DFT results

Task: estimate the HSE06 (partly with r2SCAN force constants) + T-matrix and Boltzmann transport result for an arsenic substitutional on zinc (AsZn) in ZnInGaO₄ in R3m (ordered structure, charge state +1, phonon-carrier scattering neglected, defect concentration 1×10²⁰ cm⁻³, directionally averaged) (remark: the same calculation in r2SCAN missed its lab check on dopants that give free carriers; the defect's scattering is probably a little low; the real, disordered material conducts heat much less well).
Answer: lattice thermal conductivity κL at 300 K for a boundary mean free path of 20 nm 4.68 W/m-K, lattice thermal conductivity κL at 300 K for a boundary mean free path of 100 nm 7.18 W/m-K and lattice thermal conductivity κL at 300 K for a boundary mean free path of 1000 nm 11.1 W/m-K

Task: estimate the r²SCAN result for an O atom (neighbours Ga at 1.83 Å (which has 5 O), Ga at 1.90 Å (4 O), Zn at 1.99 Å (4 O); 1.79 Å from the defect) at an O vacancy holding one H (charge -1; as H on metal; the missing O was bonded to 2 Ga and 2 Zn; nearest metals Ga at 1.4 Å, Ga at 1.7 Å, Ga at 2.1 Å, Ga at 3.0 Å and Ga at 3.6 Å) in amorphous Ga-Zn-O with Ga:Zn = 5:1 (remark: such values missed their lab check; a learned potential made the glass; metals trap two of the electrons, and in HSE06 such forms are almost never as stable as charge +1).
Answer: ¹⁷O quadrupole coupling constant (C_Q) 4.79 MHz and electric field gradient asymmetry parameter 0.34

Task: estimate the GGA-PBEsol result for the band of the bend of OH bonded to two Hf (the lower in wavenumber of 2 such; one mode per cell) at the reacting site before the step Mo(CO)6 → Mo(CO)5* + CO on hydroxylated (-111) surface of monoclinic HfO₂ with 2.3 terminal OH/nm² and 2.3 bridging OH/nm² (simulation cell of 1.3 nm²) (remark: not checked against measurements; rough, from few k-points).
Answer: IR band intensity per simulation cell (sum over both field directions parallel to the surface) 150 km/mol

Q: What does DD-RSH-CAM give for a molybdenum substitutional on beryllium (MoBe) in wurtzite BeO (remark: less sure for a partly filled d or f shell; the host's gap may be too wide)?
A: The ε(0/−) − Ev is 8.20 eV, the Ec − ε(0/−) is 3.48 eV, the ε(−/3−) − Ev is 10.10 eV and the Ec − ε(−/3−) is 1.57 eV.